First-principles data

The (010) surface of ScZr2P in Cmcm (10.4 Å film) was studied in r²SCAN, where its specific surface energy equals 1.6 J/m2.

Within HSEsol, a (001)-oriented AgYSe2 surface in P-421m (4.3 Å film) (remark: doubtful: it includes the strain energy of another functional's geometry) is found to have a specific surface energy of 0.3 J/m2.

Within PET-MAD-S 1.6 (machine-learned potential), a (100)-oriented IrTaCa surface in P4/nmm (8.9 Å film) is found to have a specific surface energy of 1.7 J/m2.

The (100) surface of Fe5Ir in Cmmm (4.0 Å film) was studied in r²SCAN (remark: doubtful: it includes the strain energy of another functional's geometry), where its specific surface energy equals 2.5 J/m2.

a (110)-oriented CuNiCo surface in P4mm (3.5 Å film) was studied in HSE (remark: doubtful: it includes the strain energy of another functional's geometry), where its specific surface energy equals 1.6 J/m2.

Within r²SCAN, a (100)-oriented Cu2NiMn surface in I4/mmm (7.0 Å film) (remark: doubtful: it includes the strain energy of another functional's geometry) is found to have a specific surface energy of 1.9 J/m2.

The (11-20) surface of HfTa2NbC4 in R3m (6.3 Å film) was studied in PET-OMAD-S (machine-learned potential), where its specific surface energy equals 3.5 J/m2.

a (100)-oriented In2CuAgSe4 surface in I-42m (14.8 Å film) was studied in PET-OMAD-S (machine-learned potential), where its specific surface energy equals 0.8 J/m2.

The (110) surface of RbSb2 in C2/m (15.9 Å film) was studied in GGA-PBEsol, where its specific surface energy equals 0.5 J/m2.

Within MACE-MPA-0 (machine-learned potential), the (110) surface of TiNi4 in I4/m (7.9 Å film) is found to have a specific surface energy of 2.4 J/m2.

a (11-20)-oriented Zn2TlCsSb2 surface in P-3m1 (6.8 Å film) was studied in PET-OMat-S (machine-learned potential), where its specific surface energy equals 0.2 J/m2.

Within r²SCAN, a (100)-oriented Ag3AuLa3 surface in Imm2 (5.6 Å film) is found to have a specific surface energy of 0.9 J/m2.

a (100)-oriented Au2Pd5V surface in I4/mmm (9.8 Å film) was studied in r²SCAN (remark: doubtful: it includes the strain energy of another functional's geometry), where its specific surface energy equals 1.5 J/m2.

Within r²SCAN+SOC, the (010) surface of Ta11Nb in Cmmm (13.9 Å film) (remark: doubtful: it includes the strain energy of another functional's geometry) is found to have a specific surface energy of 2.6 J/m2.

a (11-20)-oriented SnV4C2Se surface in P-6m2 (4.6 Å film) was studied in HISS (remark: doubtful: it includes the strain energy of another functional's geometry), where its specific surface energy equals 1.7 J/m2.

The (0001) surface of Li2ZnSi in P63/mmc (4.1 Å film) was studied in rVV10, where its specific surface energy equals 0.5 J/m2.

a (110)-oriented AuMoTi2 surface in Fm-3m (6.7 Å film) was studied in HISS (remark: doubtful: it includes the strain energy of another functional's geometry), where its specific surface energy equals 2.3 J/m2.

a (010)-oriented Sc2S3 surface in Fddd (10.3 Å film) was studied in GGA-PBEsol, where its specific surface energy equals 0.6 J/m2.

Within HSE, a (010)-oriented Co2YLa surface in Amm2 (6.0 Å film) (remark: doubtful: it includes the strain energy of another functional's geometry) is found to have a specific surface energy of 1.2 J/m2.

a (11-20)-oriented WB2 surface in R-3m (4.5 Å film) was studied in PET-OMat-S (machine-learned potential), where its specific surface energy equals 3.0 J/m2.

Within r²SCAN, a (110)-oriented AlKFr2Cl6 surface in Fm-3m (15.0 Å film) is found to have a specific surface energy of 0.2 J/m2.

Within r²SCAN, the (110) surface of Sr2AuBi in Fm-3m (8.3 Å film) is found to have a specific surface energy of 0.5 J/m2.

Within r²SCAN, a (11-20)-oriented CdBaOS surface in P63mc (10.4 Å film) is found to have a specific surface energy of 0.6 J/m2.

Within GGA-PBEsol, a (11-20)-oriented Cu2Pt2Co surface in R3m (5.3 Å film) is found to have a specific surface energy of 2.2 J/m2.

The (010) surface of Ga4P3Sb in Cm (5.9 Å film) was studied in r²SCAN, where its specific surface energy equals 0.8 J/m2.

Within r²SCAN, a (010)-oriented Sn2AgAu3 surface in Cmcm (7.6 Å film) (remark: doubtful: the cells may differ in a second way, such as a distortion that only some of them made, so their differences needn't come from the stated change) is found to have a specific surface energy of 0.7 J/m2.

Within GGA-PBEsol, the (100) surface of MgIrGe in P4/nmm (6.1 Å film) is found to have a specific surface energy of 1.4 J/m2.

Within LDA, a (110)-oriented CuPd2V surface in P4/mmm (9.6 Å film) (remark: doubtful: it includes the strain energy of another functional's geometry) is found to have a specific surface energy of 2.2 J/m2.

a (110)-oriented InRuZrSc surface in P4mm (11.4 Å film) was studied in HSE (remark: doubtful: it includes the strain energy of another functional's geometry), where its specific surface energy equals 1.7 J/m2.

Within r²SCAN+D4, a (11-20)-oriented ordered Ba0.5Sr0.5Te surface in R3m (7.0 Å film) is found to have a specific surface energy of 0.6 J/m2.

a (100)-oriented Ga2BaSi2 surface in Cmcm (4.3 Å film) was studied in MACE-MPA-0 (machine-learned potential), where its specific surface energy equals 0.6 J/m2.

Within HSE, a (100)-oriented Nb7Ti surface in I4/mmm (6.9 Å film) (remark: doubtful: it includes the strain energy of another functional's geometry) is found to have a specific surface energy of 2.2 J/m2.